Computed values

PET-OMat-S (machine-learned potential) predicts that GaB2AsSb2 (P3m1) has a volume of 20.0 Å³ per atom.

DFT (PBEsol) gives Li2VNbO6 (#225) a volume of 11.0 Å³ per atom.